We ran r2SCAN meta-GGA on the (211) facet of Hf$_4$Ru$_7$As$_6$ (Im$\bar{3}$m) and found that its E$_{vac}$ − E$_F$ is 4.12 eV.
We ran r2SCAN meta-GGA on the (3-1-24) surface of Sc6ThHf7N14 (R-3) and found that its E$_{vac}$ − E$_F$ is 1.78 eV.
We ran r2SCAN meta-GGA on the (0001) facet of Sc$_4$Al$_2$N$_3$ (P$\bar{3}$m1) and found that its E$_{vac}$ − E$_F$ is 4.48 eV.
When the (001) facet of Ba$_2$ThSb$_2$O (Immm) is calculated with r2SCAN+rVV10, the E$_{vac}$ − E$_F$ is 1.98 eV.